Task: estimate the DFT (r2SCAN) result for Ru5NiAl6 [P4/mmm].
Answer: lattice parameter along the a axis 2.979 angstrom and c-axis lattice parameter 17.63 angstrom